We ran HSE on a germanium vacancy (V(Ge)) in rutile GeO2 (charge 0, spin 1, about Cs symmetry, nucleus: O with 2 Ge at 1.78 Å, 2.21 Å from the atom with the most spin, mean of 2 alike) (remark: a lower, rearranged state exists; the state is in doubt; the ground state is unsure) and found that its l = 1 component of the spin population in the atom's PAW sphere is 0.071 electrons.
We ran r2SCAN on r2SCAN+rVV10 geometries on a free-standing rock-salt (Fm-3m) MgO(110) slab with 10 cation layers (2×2 cell, with 2 NH3 taken up on each face per 50 Å² cell) (remark: not checked against measurements) and found that its surface energy per unit area (mean of both faces, relative to the crystal and free NH3 at 0 K) is 1.30 J/m2, its energy relative to the bulk rock salt (Fm-3m) phase and free NH3 at 0 K is 200.9 meV per cation and its adsorption energy per NH3 relative to the bare film (negative if favorable) is -1.888 eV.
We ran r²SCAN on the arsenic–carbon complex (As(Si)–C(i)) in diamond cubic Si (space group No. 227) (in its lowest form at each charge) and found that its algebraically smallest eigenvalue of Pij, the elastic dipole tensor, in the -1 charge state with EF at the valence-band edge (positive if the crystal expands) is -5.5 eV, its middle eigenvalue of the elastic dipole tensor, charge state -1, EF at the valence band maximum (positive for lattice expansion) is 1.7 eV and its P1 in the -1 charge state for EF = Ev (elastic dipole principal values ordered P1 ≥ P2 ≥ P3, positive for dilatation of the crystal) is 16.1 eV.
We ran HSE on a substitutional chlorine impurity (Cl_O) in amorphous In-Ga-Zn-O of composition In:Ga:Zn = 1:3:6 (at an O site originally bonded to Ga at 1.83 Å, Zn at 1.94 Å, Zn at 1.94 Å, Zn at 2.40 Å, Fermi level at the conduction band minimum, against ½Cl2 and ½O2) (remark: a learned potential made the glass; not checked against measurements; one site in one model) and found that its formation energy in charge state +1 is 2.40 eV.
When the gas-phase ion-pair formation e⁻ + Mg(NEtMe)(OH) → Mg(NEtMe)⁺ (rearranged) + OH⁻ + e⁻ is calculated with PBE0-D3(BJ)//ωB97X-D3(BJ) (remark: not checked against measurements), the reaction threshold energy from thermochemistry at 0 K is 9.56 eV.
We ran r2SCAN ΔSCF on r2SCAN+rVV10 geometries on a surface Pt atom (bonded to 9 Pt, and to Cl of the adsorbate; level with the adsorbate-free surface's top heavy atom; one of 4 alike) beside the adsorbed product of the step HfCl4 → HfCl3* + Cl* on pristine Pt(111) (coverage 0.94 per nm²) (remark: its lab check passed, but had no case like this; the program warned about the relaxation's electronic state; the product may have lower forms) and found that its EB(Pt 4f7/2) (EF = 0, calibrated to one experimental line) is 70.95 eV, its Pt 4f7/2 relative binding energy (substrate line set to zero) is -0.11 eV, its initial-state contribution to the Pt 4f7/2 core-level shift relative to the substrate peak is -0.24 eV and its Pt 4f7/2 final-state shift vs. the substrate line is 0.13 eV.
We ran transition-state theory with Eckart tunneling on PW6B95-D3(BJ)//ωB97X-D3(BJ) on the reaction of WCl6 with HCOOH to form W(HCOO)Cl5 and HCl in the gas phase (remark: the same calculation in ωB97M-V missed its lab check on rates; part of the path wasn't followed, so the barrier may be higher) and found that its base-10 logarithm of the limiting high-pressure rate constant k∞ in cm³ molecule⁻¹ s⁻¹ at 100 °C is -27.5, its base-10 logarithm of the limiting high-pressure rate constant k∞ in cm³ molecule⁻¹ s⁻¹ at 200 °C is -24.6, its base-10 logarithm of the limiting high-pressure rate constant k∞ in cm³ molecule⁻¹ s⁻¹ at 300 °C is -22.8 and its base-10 logarithm of the limiting high-pressure rate constant k∞ in cm³ molecule⁻¹ s⁻¹ at 400 °C is -21.4.
When (Mg, Zr)-codoped wurtzite AlN (25% and 25% of cation sites, respectively) with consecutive basal planes filled in turn by the dopants (stress-free, Al24Mg12Zr12N48 cell, single domain) is calculated with DFT-LDA (remark: not checked against measurements), the stiffness matrix element C11 is 266 GPa, the stiffness matrix element C12 is 115 GPa, the stiffness matrix element C13 is 124 GPa, the stiffness matrix element C33 is 222 GPa and the stiffness matrix element C44 is 58 GPa.
We ran r2SCAN+rVV10//rev-vdW-DF2 on cyclo-CCHCH(O)CHCHCH_ads at the Mo(321) surface (remark: the same calculation in rev-vdW-DF2 missed its lab check) and found that its formation energy relative to H2O(g), CH4(g) and H2(g) is 4.94 eV.
When B2H6 on clean Si0.5Ge0.5(100)-p(2×2) with buckled dimers (coverage 0.82 per nm², intact) is calculated with r2SCAN+rVV10 (remark: one random arrangement of the alloy), the sum of the net atomic Bader charges over the adsorbate is -0.04 e and the ΔE_vac on adsorption is -0.38 eV.
When the aqueous reaction Si(OSiH3)3-CH3 + H2O (Si–C cleavage, low-k organosilicate cluster model) (3 further explicit waters, in pure water, associative path) is calculated with ωB97M-V/SMD//B3LYP-D4 (remark: this method missed its lab check), the free energy of activation ΔG_act (25 °C, max. rise from reactants or any prior minimum) is 206.5 kJ/mol and the lg(k/s⁻¹) per bond from Eyring theory in pure H2O at 25 °C is -23.4.
We ran RPBE on a single Mo adatom on Co(0001) with a quarter monolayer of C (remark: the same calculation in r2SCAN+rVV10 missed its lab check on metal adatoms; the adatom is metastable, as it's lower once it enters or rearranges the surface; the added element's arrangement is assumed) and found that its E_ads (vs. isolated atom, negative = bound) is -4.892 eV.
When a lanthanum-on-zirconium substitution (La(Zr)) in ordered Hf0.5Zr0.5O2 (space group No. 7) (polar orthorhombic phase, Hf and Zr in alternate (001) planes, charge +2, spin 3/2, about C1 symmetry, nucleus: Zr with 7 O at 2.01 to 2.26 Å, 2.2 Å from the atom with the most spin) is calculated with PBEsol on HSE06 geometries (remark: a lower, rearranged state exists; the ground state is unsure; the defect's images may have set the spin's place; the isotropic part lacks core polarization), the anisotropic component (A∥ − A_iso)/2 of the ⁹¹Zr hyperfine tensor is 0.16 MHz.
We ran r2SCAN+rVV10 on anatase TiO2 with 2 Ge for Ti in 8 formula units (one quasi-random cell, stress-free, space group C2/m) (remark: not checked against measurements) and found that its fraction of O character at the top of the valence band is 0.97 and its Ti-projected weight of the conduction band edge is 0.98.
When the reaction [C4H10O3P]* + Mo(CO)6 → [C4H10O3P]Mo(CO)5* + CO at a full inhibitor layer of butylphosphonic acid (bound by BuPO3H2 + OH* → PC4H10O3* + H2O; 3.4 per nm²), less one molecule per cell, on amorphous SiO2 with 4.1 OH/nm² (1.45 nm² cell, gas at 10 Pa) is calculated with transition-state theory on HSE06-D3(BJ)//r2SCAN+rVV10 (remark: not checked against measurements; an unconfirmed saddle; one patch of a glass that a learned potential made; the slab has a lower form; with estimated vibrations), the Arrhenius activation energy of the reaction from the adsorbed state at 250 °C is 1.27 eV, the decadic logarithm of the rate coefficient in s⁻¹ for reaction out of the adsorbed state at 250 °C is 0.2, the log10 of the reverse rate constant in s⁻¹ at 250 °C is 6.7 and the log10 of the reaction probability per impingement at T = 250 °C is -8.6.
We ran LC-ωPBE on a dangling bond on a Ga atom back-bonded to two As and one O, near the interface between Al2O3 and GaAs(001) terminated by Ga (0.5 Å into the GaAs from interface 2, the lower cation-terminated (001) face of GaAs against Al2O3, total charge 0, reaction: among the atoms of Ga• + HCl, a step that breaks Ga-As, O-Al, O-Al and O-H and forms Ga-H, Al-O and O-Al) (remark: one path at one site in one model; an end point may not be fully relaxed; may include a change elsewhere in the stack; the path dips below its end; not checked against measurements) and found that its relative energy of the final state (zero: separated neutral dangling bond and HCl gas molecule) is -0.34 eV.
When gaseous TiCl2(NMe2)2 (name: dichlorobis(dimethylamido)titanium) is calculated with ωB97M-V//ωB97X-D3(BJ), the energy of the relaxed cation relative to the cation at the neutral geometry is -0.67 eV and the energy of the relaxed anion relative to the anion at the neutral geometry is -0.64 eV.
We ran HSE06 on r2SCAN+rVV10 geometries on a 4-layer WSe2 slab with the stacking sequence AbA CaC BcB CbC (sites lettered from the bottom, anions in capitals) (remark: not checked against measurements) and found that its site-averaged electrostatic potential difference φ_2 − φ_1 (layers indexed bottom to top) is 52.4 mV, its site-averaged electrostatic potential difference φ_3 − φ_2 (layers indexed bottom to top) is 45.5 mV and its site-averaged electrostatic potential difference φ_4 − φ_3 (layers indexed bottom to top) is -7.1 mV.
We ran r2SCAN with a full core hole on an O atom (of a hydroxyl; neighbours Zn at 2.03 Å (which has 4 O), In at 2.25 Å (6 O), In at 2.33 Å (6 O); H at 0.971 Å; 0.97 Å from the defect) at interstitial H (charge +1; as a hydroxyl; nearest metals Zn at 2.4 Å, Zn at 2.6 Å, In at 2.7 Å, In at 2.9 Å and Zn at 3.0 Å) in a-InGaZnO (In:Ga:Zn = 5:1:6) (1 eV broadening, energy scale calibrated to ZnO's measured peak) (remark: not checked against measurements; a learned potential made the glass) and found that its O K-edge absorption cross section at the 1st of 2 peaks is 1.55 Mb and its peak absorption cross section at the oxygen K edge (2nd peak out of 2) is 0.95 Mb.
We ran ωB97M-V//r2SCAN+rVV10 on NH3 adsorbed on hydroxylated α-Al2O3(0001), with 15.3 bridging OH per nm² (coverage 0.73 per nm², intact) (remark: not checked against measurements) and found that its E_slab+ads − E_slab − E_ads,free is -0.47 eV.
We ran ωB97M-V//ωB97X-D3(BJ) on the gas-phase ion-pair formation e⁻ + CoMe(CO)4 → CoMe(CO)3⁻ + CO⁺ + e⁻ (remark: not checked against measurements; the double hybrid and the other functionals disagree) and found that its reaction threshold energy from thermochemistry at 0 K is 13.81 eV.
We ran r2SCAN+rVV10 on isolated Cu atom on substrate-free 1H-WS2 single layer with a through-thickness S divacancy, one S atom missing from each face at the same lateral site (where it lands, in a periodic sheet of 79 atoms) and found that its HOMO energy relative to the vacuum level on the atom's side is -4.81 eV and its ε_LUMO relative to E_vac on the atom's side is -4.39 eV.
When the gas-phase dissociation AlH3(NCMe)⁻ → AlH2(NCMe)⁻ + H (NCMe: acetonitrile) is calculated with ωB97M-V//ωB97X-D3(BJ) (remark: not checked against measurements), the dissociation energy D_0 is 3.19 eV.
We ran a collision-limit estimate on ωB97M-V//PBE0-D3(BJ) on the gas-phase reaction HfCp(OiPr)3 → HfCp(OiPr)2 + OiPr (remark: not checked against measurements) and found that its common logarithm of an upper bound on the high-pressure-limit rate constant in s⁻¹ at 200 °C is -32.0, its common logarithm of an upper bound on the high-pressure-limit rate constant in s⁻¹ at 300 °C is -22.8 and its common logarithm of an upper bound on the high-pressure-limit rate constant in s⁻¹ at 400 °C is -16.3.
We ran ωB97M-V/SMD//B3LYP-D4 on the second intermediate in the aqueous cleavage of the Ge-O bond of Ge(OH)3-OSi(OH)3 (a cluster model of SiGe's oxide) by acid hydrolysis with H3O⁺ (3 further explicit waters, etchant at 1 mol/L, associative path; at this point: adduct) and found that its WBI(Ge–O_leaving) is 0.29, its intrinsic atomic orbital (IAO) charge on the Ge center is 1.77 e and its net atomic charge of the leaving O from IAO population analysis is -0.82 e.
We ran r2SCAN + SOC on Hf3Ge2 (space group P4/mbm) (r2SCAN structure) and found that its ρ₀λ product along a (constant mean free path approximation) is 18.8 ×10⁻¹⁶ Ω m², its resistivity–mean free path product for transport along c, constant-λ approximation is 13.3 ×10⁻¹⁶ Ω m² and its constant-mean-free-path ρλ (harmonic mean over the three principal axes) is 16.5 ×10⁻¹⁶ Ω m².
We ran r2SCAN+rVV10 on wurtzite-type AlN with lutetium substituted on 16.7% of the cation sites ((0001) film at -2% biaxial strain, one quasi-random Al40Lu8N48 cell) (remark: not checked against measurements) and found that its lattice constant a is 3.143 Å and its c-axis lattice parameter is 5.129 Å.
When Ta,N-codoped polar orthorhombic Hf0.5Zr0.5O2 (Pca2₁) with Ta on 6.25% of cation sites and N on 3.12% of anion sites (stress-free, one quasi-random Hf15Zr15Ta2O62N2 cell, single domain, axis 1 the long one and 3 along the polarization as counted from fluorite) is calculated with GGA-PBEsol (remark: not checked against measurements), the stiffness matrix element C44 is 86 GPa, the stiffness matrix element C55 is 88 GPa and the stiffness matrix element C66 is 127 GPa.
We ran PBEsol on r2SCAN geometries on a molybdenum interstitial defect (Mo(i)) in WSi2 (space group No. 139) (remark: not checked against measurements; may not be converged with the cell's size) and found that its dissolution energy of Mo, referenced to bulk Mo is 8.11 eV.
We ran rev-vdW-DF2 on the SiHF2–TiSi2(131) adsorption system (Strukturbericht C54 substrate, Si/Ti termination, Miller indices in the a < b < c setting) (remark: this method missed its lab check) and found that its formation energy relative to HF(g), SiH4(g) and H2(g) is -3.97 eV.
When gaseous GaMe(NMe2)2 (name: bis(dimethylamido)(methyl)gallium) is calculated with B2GP-PLYP-D3(BJ)//ωB97X-D3(BJ) (remark: not checked against measurements; the ion is at best metastable), the AEA is -0.14 eV and the anion VDE is 0.71 eV.
When NiI* on NiSi(010) (Ni/Si termination, cell with b < a < c) is calculated with optB88-vdW//rev-vdW-DF2 (remark: the same calculation in rev-vdW-DF2 missed its lab check), the formation energy (reference species: Ni(s), HI(g), H2(g)) is -2.14 eV.